Calculated properties

HISS gives the H interstitial near the amorphous Al2O3/monolayer WSe2 interface (depth 0.4 Å in 1L-WSe2 (from interface 2), 1 O neighbours at q = +1, 1 Al neighbours at q = -1) (remark: one site in one model; shallow levels aren't counted; includes a wider rearrangement of the stack; its depth differs with its charge) a stable charge state with the Fermi level at the VBM of monolayer WSe2 of 1 e and a lowest-energy charge state when the Fermi level is at the conduction band edge of the WSe2 monolayer of -1 e.